Computed values

According to DD-RSH-CAM, Ca on In's site in zinc-blende InP (space group F-43m) (remark: this method missed its lab check) has a highest stable charge of 0.00 e and a lowest stable charge of -1 e.

According to ωB97X-D3(BJ), gaseous ZnCl(dmae)⁺ (doublet, rearranged, cation of: chloro(2-dimethylaminoethoxo)zinc) has a Zn-Cl distance of 2.062 Å, a Zn-O distance of 1.797 Å and a Zn-N distance of 4.610 Å.

At the HSE06 ΔSCF level, a Hf atom (bonded to 6 O at 1.96 to 2.47 Å; 3.4 Å from the defect's centre; 1.0 Å into the amorphous HfO2 from the interface) at an O vacancy with added NH (charge +2; 1.3 Å into the amorphous In2O3 from the interface) in a stack of amorphous HfO2 on amorphous In2O3 (remark: atoms' shifts narrowly missed their lab check; one small model of the interface; includes a wider rearrangement of the stack; the frozen core made Hf's shifts 21% too large in test molecules) shows a core-level Hf 4f binding-energy shift (relative to the same atom without the defect) of 0.24 eV.

At the ωB97M-V/C-PCM//B3LYP-D4 with no outer waters level, the aqueous equilibrium [Ti(OH)4(H2O)2] + C4H7NO4 ⇌ [Ti(C4H5NO4)(OH)2(H2O)] + 3 H2O (ligand, in any protonation state: iminodiacetate) (remark: not checked against measurements, and ωB97M-V/SMD's mean absolute error on binding constants is 8.1 log units) shows a log10 of the equilibrium constant at 25 °C of 16.8.

According to LAK, a MIM capacitor stack with an amorphous HfO$_{2}$ dielectric, TiN(111) electrodes and 5.2 added O atoms per nm² (remark: one small model of the interface) has a number of Bader electrons gained by the electrode per interface area of -10.39 per nm².

At the PBEsol level, Al$_{3}$Ru$_{2}$ (space group I4/mmm, tetragonal) (Os$_{2}$Al$_{3}$ structure, under uniaxial tensile stress along [100]) shows a true tensile stress (at 12.5% tensile strain) of 20.4 GPa and a true tensile stress (at 15% tensile strain) of 17.9 GPa.

According to r²SCAN with spin–orbit coupling, TaNi2Te3 (space group P21/m) (r2SCAN structure, axes b < a < c) (remark: without dispersion, so weakly bound layers or chains may lie too far apart) has a mean Fermi velocity of 3.10 ×10⁵ m/s.

At the PBE0-D3(BJ) level, the gas-phase reaction Cu(hfac)2(PMe3) → Cu(hfac)2 + PMe3 (hfac: hexafluoroacetylacetonato) (remark: this method missed its lab check) shows a bond dissociation enthalpy at 298 K of 88.8 kJ/mol and a reaction entropy at 298 K and 1 bar of 146 J/(mol K).

According to RPBE//rev-vdW-DF2, NH$_{2}$NH on Mo(111) (remark: the same calculation in rev-vdW-DF2 missed its lab check) has a formation energy (against NH3(g) and H2(g)) of 0.72 eV.

According to B3LYP-D4/C-PCM, the fourth transition state in the aqueous oxidation of the In-P bond of In(OH)2(H2O)-PH2 (a cluster model of InP) by H2O2 (3 further explicit waters, etchant at 1 mol/L, multistep oxidation; at this point: In-O forms) has a In-P distance (bond to the leaving group) of 2.537 Å, a magnitude of the imaginary frequency of 57 cm-1, a In-O distance (forming bond) of 3.024 Å and an angle between the forming bond and the bond to the leaving group of 73 degrees.

According to ωB97M-V//PBE0-D3(BJ), the gas-phase reaction [AgBr]2 → 2 AgBr (remark: not checked against measurements) has a dissociation enthalpy at 298 K of 184.2 kJ/mol, a Gibbs energy of reaction at 298 K and 1 bar of 142 kJ/mol, a Gibbs energy of reaction at 500 K and 1 bar of 112 kJ/mol and a Gibbs energy of reaction at 700 K and 1 bar of 82 kJ/mol.

At the r2SCAN level, V_Al on the Al/Rh-terminated (110) surface of CsCl-type RhAl (unreconstructed surface) (remark: this method missed its lab check on pure metals' adatoms; a lower path may exist) shows a migration barrier (across [001]) of 2.23 eV and an activation energy of diffusion, formation plus migration (across [001], stoichiometric crystal at 300 °C) of 4.10 eV.

According to r²SCAN on HSE06 geometries, a vacancy on the Ga sublattice in GaInO$_{4}$Zn (space group P2/m, monoclinic) (Ga and Zn ordered in rows, charge 0, spin 1/2, about C1 symmetry, nucleus: O with 1 O at 1.32 Å and 2 Zn at 2.11 to 2.15 Å, 1.32 Å from the atom with the most spin) (remark: the state is in doubt) has a quadrupole coupling eQVzz/h of ¹⁷O of -13.9 MHz and a net spin on the atom (in its Voronoi cell) of 0.394 electrons.

At the r2SCAN level, the Cl_Cu + O_i defect complex in Cu (space group Fm$\bar{3}$m, cubic) (108-site cell, 3.02 Å separation, no common host neighbours, O with 6 Cu neighbours) shows a change in the relaxation volume on pairing of -0.1 Å³, a largest displacement of a host atom of 0.29 Å, a Bader charge of Cl of -0.60 e, a shortest Cl-Cu distance of 2.48 Å, a displacement of Cl off the lattice site of 0.18 Å and a Bader charge of O of -1.14 e.

At the HSE06 on r²SCAN geometries level, a Ga atom (bonded to 5 O; 2.95 Å from the defect) at interstitial H (charge +1; as a hydroxyl; nearest metals Ga at 2.4 Å, In at 2.5 Å, Ga at 2.5 Å, Zn at 2.6 Å and Ga at 2.9 Å) in amorphous In-Ga-Zn oxide (In:Ga:Zn = 2:2:1) (remark: such values missed their lab check; a learned potential made the glass) shows a quadrupole coupling C_Q of ⁷¹Ga of 17.2 MHz.

At the PBEsol ΔSCF on r²SCAN+rVV10 geometries level, an S atom (in a molecule with no bond to the surface; bonded to H and C; accepting an H bond from O) of intact adsorbed BuSH on hydroxylated α-cristobalite SiO$_{2}$(101) (single silanols, 4.9 OH/nm²) (surface concentration Γ = 0.61 nm⁻²) (remark: its lab check passed, but had no case like this) shows a core-level S 2p3/2 binding energy (from the vacuum level of the adsorbate-free surface, calibrated to one measured line) of 169.00 eV.